Simulation summary

crystal, space group, system, functional, remark, result
β-Si3N4(0001) surface terminated with 6.0 NH2 and 6.0 NH per nm², -, "band of the symmetric Mo-Cl stretch of Cl bonded to Mo (one mode per cell) at the reacting site after the step N-H* + MoCl5 → N-MoCl4* + HCl, supercell cross-section 1.5 nm²", r2SCAN+rVV10, "such values missed their lab check in r2SCAN+rVV10; the product may have lower forms; less sure, as it couples to atoms that were held", harmonic normal-mode frequency 346 1/cm; harmonic frequency with H replaced by D 345 1/cm
monoclinic HfO2, P21/c, "interstitial F next to interstitial H, charge +1, C1 symmetry, local vibrational mode: the highest of 3, mainly a stretch of O-H", PBEsol at r2SCAN's lattice, -, mode frequency (harmonic) 3318 1/cm
"Si(100)-(2×1), with one H on each dimer atom", -, "band of the C-C stretch of CH3 bonded to C (mixed with the wag of CH2 bonded to C and Si; one mode per cell) at the reacting site after the step Si-H* + Si(nPr)Cl3 → Si-Si(nPr)Cl2* + HCl, 1.2 nm² cell", rev-vdW-DF2, the product may have lower forms, harmonic normal-mode frequency 1019 1/cm
hydroxylated (0001) surface of α-Al2O3 at a bridging OH coverage of 15.3 nm⁻², -, "band of the O-H stretch of OH bonded to two Al (the lower in wavenumber of 2 such; 4 modes per cell) at the reacting site before the step O-H* + HfI4 → O-HfI3* + HI, supercell cross-section 1.4 nm²", rev-vdW-DF2, such values missed their lab check in r2SCAN+rVV10, intensity-weighted harmonic frequency ΣI_iω_i/ΣI_i 3672 1/cm
quartz (silicon(IV) oxide), "P3_221, #154", "boron-fluorine pair (B_Si–F_O), charge 0, C1 symmetry, local vibrational mode: the 2nd highest of 5", r²SCAN, "its lab check passed, but had no case like this", mode frequency (harmonic) 1334 1/cm; harmonic LVM frequency for ¹⁰B instead of ¹¹B at the defect B site 1371 1/cm
gaseous AsFCl2, -, name: dichlorofluoroarsine, ωB97X-D3(BJ), -, harmonic frequency 1 of 6 (lowest to highest) 163 1/cm; harmonic frequency 2 of 6 (lowest to highest) 216 1/cm; harmonic frequency 3 of 6 (lowest to highest) 250 1/cm; harmonic frequency 4 of 6 (lowest to highest) 421 1/cm; harmonic frequency 5 of 6 (lowest to highest) 441 1/cm; harmonic frequency 6 of 6 (lowest to highest) 702 1/cm
bare AlN(10-10), -, "band of the rock of CH3 bonded to N (the 4th highest in wavenumber of 4 such; one mode per cell) at the reacting site after the step SiMe3(NMe2) → SiMe3* + NMe2*, supercell cross-section 0.9 nm²", r2SCAN+rVV10, the product may have lower forms, harmonic normal-mode frequency 1064 1/cm; harmonic frequency with H replaced by D 820 1/cm
4H-carborundum, "P6_3mc, #186", "vacancy-hydrogen pair (V_C–H_i), 4H polytype, charge -1, C1 symmetry, local vibrational mode: the 2nd highest of 2, a bend or wag of H across its bonds to Si and Si", HSE06 at r2SCAN's lattice, -, ω_harm (96-site cell) 1095 1/cm
(10-10) surface of GaN with one NH2 group bonded to each outermost gallium and one hydrogen atom to each outermost nitrogen, -, "band of the rock of NH2 bonded to Ga (mixed with the wag of NH2 bonded to Ga; 6 modes per cell), supercell cross-section 1.0 nm²", GGA-PBEsol, -, intensity-weighted harmonic frequency ΣI_iω_i/ΣI_i 838 1/cm
otherwise H-covered Ge(001)-2×1, -, "band of the rock of SiH3 bonded to Ge (4 modes per cell) at the reacting site after the step Si2H6(g) → SiH3* + SiH3* (at the two atoms of one dimer (bare Ge and bare Ge)), 2.6 nm² cell", GGA-PBEsol, the product may have lower forms, intensity-weighted harmonic frequency ΣI_iω_i/ΣI_i 471 1/cm
c-indium sesquioxide, -, "nitrogen atom occupying an oxygen lattice site, charge -1, C1 symmetry, local vibrational mode: the only one, mainly a stretch of In-N", RPBE at r2SCAN's lattice, "its lab check passed, but had no case like this", mode frequency (harmonic) 699 1/cm
rutile GeO2, P42/mnm, "Si on Ge's site next to a vacancy of Ge, charge -4, C1 but nearly Cs symmetry, local vibrational mode: the only one, mostly of atoms other than the defect's Si", PBEsol at r2SCAN's lattice, "its lab check passed, but had no case like this", mode frequency (harmonic) 952 1/cm